Calculated properties

Compound  Symmetry  Functional  Electron-phonon interaction constant λ
hexagonal ScTc4Zr  P63mc  linear response in r²SCAN  1.22
ScCuBe2  R-3m  linear response in r²SCAN  0.44
YRh2B2C  I4/mmm  linear response in PBEsol  0.36
tetragonal AlSb3Ti2  P-4m2  linear response in PBEsol  0.30
hexagonal Hf3In2RuZr3  P-62m  linear response in r²SCAN  0.88
hexagonal GaGe2Hf3Tc3  P-62m  linear response in r²SCAN  0.54
L12 YPd3  Pm-3m  linear response in PBEsol  0.20